Relaxed structures from a DFT study of a free-standing (101) film of 8 cation layers cut from polar orthorhombic (Pca21) Hf0.5Zr0.5O2; polar axis c, Hf and Zr in alternate planes, with 2 × (O replaced by 2 F) on each face per 37 Å² cell

They can include metastable forms, forms that only their symmetry keeps from distorting, and reference structures, such as a clean host or a free molecule. Many lattices were held, and may come from another functional. Learned potentials proposed many of the starting structures, and made any amorphous part.

A film (8 F, 8 Hf, 28 O and 8 Zr atoms), relaxed in r2SCAN+rVV10:
52
Lattice="5.0387 0 0 0 7.3042 0 0 0 30.4" pbc="T T F"
F 1.619 3.829 6.987
F 0.688 0.514 7.308
Zr 1.339 4.093 8.833
O 2.615 5.73 8.843
F 4.588 3.032 8.94
Hf 1.388 0.031 9.007
F 2.337 1.953 8.977
O 0.171 5.727 9.405
O 0.291 0.929 10.467
O 2.375 3.842 10.61
Hf 3.636 5.55 10.743
O 2.682 0.134 10.785
Zr 3.787 2.143 10.841
O 4.789 3.89 11.341
Zr 1.26 0.225 12.409
O 4.68 6.367 12.357
O 2.542 2.075 12.47
O 2.311 5.508 12.554
Hf 1.286 3.708 12.676
O 0.026 1.897 12.914
O 2.29 0.21 14.201
O 0.194 4.421 14.215
Zr 3.65 5.68 14.266
Hf 3.627 1.794 14.45
O 2.588 3.633 14.456
O 4.755 0.036 14.899
O 4.795 2.452 15.971
O 2.583 5.693 16.026
Zr 1.25 3.81 16.164
O 2.379 1.717 16.268
Hf 1.252 7.256 16.281
O 0.142 5.468 16.684
O 2.442 3.837 17.823
O 0.256 0.593 17.919
Zr 3.714 1.882 17.902
Hf 3.754 5.371 18.139
O 2.691 7.151 18.16
O 4.936 3.483 18.368
O 2.658 2.104 19.648
O 0.078 5.774 19.601
Zr 1.446 0.02 19.868
Hf 1.2 3.617 19.92
O 2.568 5.202 20.057
O 0.305 1.614 20.384
O 2.998 0.161 21.261
O 4.766 3.836 21.338
Hf 3.802 2.006 21.616
Zr 3.89 5.641 21.657
F 2.195 3.248 21.873
F 0.603 6.656 21.886
F 4.341 1.584 23.379
F 3.255 5.356 23.413

A film (8 F, 8 Hf, 28 O and 8 Zr atoms), relaxed in r2SCAN+rVV10:
52
Lattice="5.0387 0 0 0 7.3042 0 0 0 30.3" pbc="T T F"
F 1.538 4.217 7.021
F 0.768 0.108 7.098
F 4.997 2.193 8.578
F 3.086 6.578 8.626
Hf 1.296 0.284 8.897
Zr 1.366 3.83 8.865
O 2.406 1.988 8.98
O 0.565 5.668 9.394
O 3.097 4.207 9.892
Zr 3.757 2.169 10.481
O 0.034 0.525 10.594
Hf 3.877 5.937 10.566
O 2.58 0.235 10.845
O 0.461 3.349 10.813
O 0.027 5.682 12.225
O 2.965 2.682 12.264
O 2.549 5.447 12.388
Zr 1.288 0.073 12.469
Hf 1.233 3.827 12.611
O 0.474 1.848 13.077
O 3.058 0.354 13.612
Zr 3.761 5.697 14.108
Hf 3.756 2.156 14.21
O 5.006 3.992 14.296
O 0.554 6.767 14.432
O 2.49 3.828 14.472
O 5.014 1.839 15.857
O 3.03 6.221 15.925
O 2.488 1.678 16.027
Zr 1.222 3.549 16.127
Hf 1.232 0 16.249
O 0.488 5.349 16.727
O 3.006 3.859 17.261
Zr 3.727 1.872 17.738
O 5.025 0.22 17.941
Hf 3.783 5.634 17.872
O 0.453 2.996 18.094
O 2.502 7.287 18.108
O 2.906 2.341 19.534
O 0.036 5.423 19.48
O 2.523 5.14 19.752
Zr 1.303 7.064 19.774
Hf 1.185 3.535 19.881
O 0.508 1.5 20.448
O 3.055 0.034 20.939
Hf 3.815 1.88 21.441
O 4.843 3.702 21.363
Zr 3.751 5.416 21.493
F 0.538 6.4 21.739
F 2.373 3.424 21.762
F 3.975 1.455 23.279
F 3.139 5.541 23.269
